First-principles data

r²SCAN predicts that SiO2 (I-42d) has a lowest q = 0 optical phonon frequency ν_opt (minus sign if imaginary) of 142.2 1/cm, a directionally averaged lattice thermal conductivity κL at room temperature of 13.78 W m-1 K-1, a phonon thermal conductivity perpendicular to the c-axis at room temperature of 14.35 W m-1 K-1, a κL along the c axis at room temperature of 12.66 W m-1 K-1 and a Tr(κL)/3 at room temperature with zero isotopic mass variance of 13.81 W m-1 K-1. Experimentally, SiO2 (amorphous, fused silica) has a thermal conductivity of 1.4 W/(m K) (bulk). Experimentally, SiO2 (quartz, P3121) has a thermal conductivity of 11.4 W/(m K) (single crystal, along c, 273 K). Experimentally, SiO2 (α-quartz, P3121) has a thermal conductivity of 6.8 W/(m K) (single crystal, in the basal plane, 273 K).

DFT-LDA predicts that Pb3Sn3SeS5 (Cm) (-1.5% (100) biaxial strain) has a strain energy of 2.924 meV atom⁻¹ and a half-trace of the in-plane stress tensor (compression negative) of -1.293 GPa.

SevenNet-0 (machine-learned potential) predicts that ordered Ba0.25Sr0.75O (Pm-3m) (-1% (001) biaxial strain) has a strain energy of 1.801 meV atom⁻¹ and a half-trace of the in-plane stress tensor (compression negative) of -1.565 GPa.

GGA-PBEsol predicts that Ba2Ag2SnAs (P-6m2) has a compression modulus of 46 GPa.

PBEsol+SOC predicts that AgMn2GaSe4 (I-42m) (remark: not the ground state) has a magnetic moment of 1.25 μ_B/atom.

r2SCAN+D4 gives rock-salt GaN (Fm-3m) (+3% (110) biaxial strain) a strain energy of 28.37 meV atom⁻¹ and a half-trace of the in-plane stress tensor (compression negative) of 15.54 GPa.

rigid-ion Morse (force field) predicts that Ba2CoO3 (Immm) (remark: doubtful: it relaxed to a cell whose proportions differ from the given one's by over 8%) has a polycrystalline shear modulus in the Voigt-Reuss-Hill approximation of 33.20 GPa, a VRH Young's modulus of 85.60 GPa, a ν (Hill average) of 0.289, a longitudinal wave velocity of the polycrystalline aggregate of 4.322 km s⁻¹, a speed of sound (shear waves, polycrystal) of 2.354 km s⁻¹ and a Debye characteristic temperature from elastic data of 300.4 K.

r²SCAN gives delafossite YCuO2 (R-3m) a static relative permittivity of 10.3.